formula & symmetry & system & method & vacuum work function [eV] \\
\hline
orthorhombic Ba1 Sn1 (001) & Cmcm & top layer Ba1 Sn1, then Ba1 Sn1 & r2SCAN meta-GGA & 2.96 \\
tetragonal As1 Sc4 Se4 (001) & I4/m & top layer As1 Sc4 Se4, then As1 Sc4 Se4 & r2SCAN meta-GGA & 3.79 \\
YPd2In & Fm-3m & (111) surface, ending in half a plane of In over Pd & r2SCAN meta-GGA & 4.29 \\
orthorhombic Al1 Co1 Ga2 (110) & Cmcm & top layer Al, then Co & r2SCAN meta-GGA & 4.36 \\
orthorhombic Cu1 Se2 (100) & Pnnm & top layer Se, then Cu & r2SCAN meta-GGA & 5.17 \\
Y5MgCu4 & P4/mmm & (101) surface, ending in half a plane of YMg over Y & r2SCAN meta-GGA & 3.33 \\
rhombohedral Al1 C1 Fe3 (01-12) & R-3m & top layer 2 Fe, then FeAlC & r2SCAN meta-GGA & 4.16 \\
orthorhombic Ga2 La3 Sn3 (111) & Cmcm & top layer GaSn, then LaSn & r2SCAN meta-GGA & 3.92 \\
orthorhombic Ca1 Zn2 (101) & Imma & top layer Ca, then 2 Zn & r2SCAN meta-GGA & 2.52 \\
La2Ni4GaP3 & P-4m2 & (001) surface, ending in La over P & r2SCAN meta-GGA & 2.50 \\
tetragonal Cu2 Ge1 Te4 Zn1 (112) & I-42m & top layer 2 Te, then 2 Te and Cu2ZnGe & r2SCAN+rVV10 & 5.68 \\
FeAl6 & Cmcm & (001) surface, ending in half a plane of Al over Al & r2SCAN meta-GGA & 4.35 \\
TiNb3B4 & Pmm2 & (100) surface, ending in Nb2B2 over TiNbB2 & r2SCAN meta-GGA & 3.57 \\
Heusler Ni2MnGe (110) & - & top layer Ni2MnGe, then Ni2MnGe & r2SCAN meta-GGA & 4.55 \\
orthorhombic Al5 Ge5 V2 (021) & Cmcm & top layer Al, then Ge, Al and Ge & r2SCAN meta-GGA & 4.46 \\
tetragonal Al3 Mn1 Ni2 (001) & P4/mmm & top layer Mn, then Al & r2SCAN meta-GGA & 3.56 \\
CaIrIn2Ga2 & Pmma & (100) surface, ending in half a plane of In over Ga & r2SCAN meta-GGA & 4.11 \\
cubic Al1 Pt1 Si1 (110) & F-43m & top layer Al1 Pt1 Si1, then Al1 Pt1 Si1 & r2SCAN meta-GGA & 4.80 \\
tetragonal Ba2 O4 Rh1 (101) & I4/mmm & top layer O, then Ba & r2SCAN meta-GGA & 3.74 \\
GdPt4In & F-43m & (110) surface, ending in 2 Pt over GdPt2In & r2SCAN meta-GGA & 4.38 \\
orthorhombic Au2 In1 Sn1 (001) & Pmmn & top layer In, then 2 Au & r2SCAN meta-GGA & 4.14 \\
monoclinic Cr2 O12 Ru1 Sr6 (001) & C2/m & top layer 3 O, then 3 Sr & r2SCAN meta-GGA & 2.90 \\
cubic Co1 Fe1 Ga1 Ta1 (100) & F-43m & top layer FeCo, then TaGa & r2SCAN meta-GGA & 4.04 \\
orthorhombic Ga1 Ti4 Zn3 (010) & Pmmm & top layer Ti2Zn2, then Ti2ZnGa & r2SCAN meta-GGA & 3.95 \\
eta-Mn3N2 (112) & - & top layer MnN, then Mn & r2SCAN meta-GGA & 3.85 \\
ReB2-type WB2 & P63/mmc & (10-11) surface, ending in B over B and W & r2SCAN meta-GGA & 4.72 \\
hexagonal Cu1 Ho1 Si1 (0001) & P63/mmc & top layer a half layer of Ho, then CuSi & r2SCAN meta-GGA & 2.11 \\
monoclinic Ag2 Cd1 Ge1 Se1 Te3 (010) & Cm & top layer CdGeTeSe, then AgTe & r2SCAN+rVV10 & 5.24 \\
monoclinic Mg1 O6 Re1 Sr2 (20-1) & C2/m & top layer SrO2, then O & r2SCAN meta-GGA & 2.93 \\
tetragonal Dy2 Ge2 Mg1 (100) & P4/mbm & top layer Mg, then Ge & r2SCAN meta-GGA & 3.90 \\
hexagonal Cu1 La1 Si1 (0001) & P63/mmc & top layer a half layer of La, then CuSi & r2SCAN meta-GGA & 1.76 \\
tiemannite (HgSe) & - & (111) surface plane, top layer Se, then Hg & r2SCAN+rVV10 & 6.44 \\